First-principles data

orthorhombic InGaPSb [Pmm2, No. 25], fixed InGaAsSb cell
functional: CHGNet 0.3.0 (machine-learned potential)
min. optical phonon freq. at Γ (imag. as negative): 18.12 cm⁻¹

monoclinic Cu4Ta3NbO12 [C2, No. 5]
functional: r2SCAN+D3(BJ)
calculated energy band gap: 1.62 eV

Heusler TiCo2Al [Fm-3m, No. 225], biaxially strained by +3.6% in the (001) plane
functional: EAM (force field)
strain energy: 0.919 meV atom⁻¹
average in-plane stress (tensile positive): 0.837 GPa

tetragonal Ga2AlP2As [I-4m2, No. 119], under 4 GPa
functional: PBEsol
remark: without LO-TO splitting
top zone-centre optical mode: 451 cm⁻¹

trigonal CaMg5P4 [P-3m1, No. 164]
functional: LDA
volume: 19.5 A^3/atom

triclinic Ti5Mo [P-1, No. 2]
functional: PBEsol
E_f: -0.03 eV/atom

Bi2Sb2SSeTe4 [Cm], +1% uniaxial strain along [001]
functional: r2SCAN+D3(BJ)
min. optical phonon freq. at Γ (imag. as negative): 35.34 cm⁻¹

HfRuIrAl [F-43m], +1% uniaxial strain along [111]
functional: HSEsol
calculated energy band gap: 0.58 eV